{"compound": "zinc-blende gallium nitride", "system": "(110) facet, thickness t = 11.1 Å", "method": "r2SCAN", "calculated direct band gap [eV]": 1.967, "experiment": "bulk GaN (cubic, F-43m): band gap = 3.23 eV (300 K)"}